{"compound": "normal spinel MgAl₂O₄", "method": "DD-r2SCANH", "bandgap difference (lowest direct − fundamental, DD-r2SCANH) [eV]": 0.01}
{"compound": "BiNbO₄", "space_group": "Imm2", "method": "DD-r2SCANH with spin-orbit coupling", "bandgap difference (lowest direct − fundamental, DD-r2SCANH) [eV]": 0.44}
{"compound": "Ca₂SiO₄", "space_group": "P-3m1", "method": "DD-r2SCANH", "bandgap difference (lowest direct − fundamental, DD-r2SCANH) [eV]": 0.00}
{"compound": "TeO₃", "space_group": "C2", "method": "DD-r2SCANH with spin-orbit coupling", "bandgap difference (lowest direct − fundamental, DD-r2SCANH) [eV]": 0.14}
{"compound": "ordered BaHf₀.₅Ti₀.₅S₃", "space_group": "P2₁/c", "method": "DD-r2SCANH with spin-orbit coupling", "bandgap difference (lowest direct − fundamental, DD-r2SCANH) [eV]": 0.00}
{"compound": "AgGaTeS", "space_group": "Cc", "method": "DD-r2SCANH with spin-orbit coupling", "bandgap difference (lowest direct − fundamental, DD-r2SCANH) [eV]": 0.00}
{"compound": "CaSO₄", "space_group": "P3₁21", "method": "DD-r2SCANH", "bandgap difference (lowest direct − fundamental, DD-r2SCANH) [eV]": 0.31}
{"compound": "Li₄Si₃(BF₄)₄F₁₂", "space_group": "I-43m", "method": "DD-r2SCANH", "bandgap difference (lowest direct − fundamental, DD-r2SCANH) [eV]": 0.03}
{"compound": "Al₃VO₇", "space_group": "R3", "method": "DD-r2SCANH", "bandgap difference (lowest direct − fundamental, DD-r2SCANH) [eV]": 0.18}
{"compound": "ramsdellite-type TiO₂", "method": "DD-r2SCANH", "bandgap difference (lowest direct − fundamental, DD-r2SCANH) [eV]": 0.14}
{"compound": "ilmenite-type CaPbO₃", "method": "DD-r2SCANH with spin-orbit coupling", "bandgap difference (lowest direct − fundamental, DD-r2SCANH) [eV]": 0.23}
{"compound": "BaCO3", "space_group": "Cmcm", "method": "DD-r2SCANH with spin-orbit coupling", "bandgap difference (lowest direct − fundamental, DD-r2SCANH) [eV]": 0.36}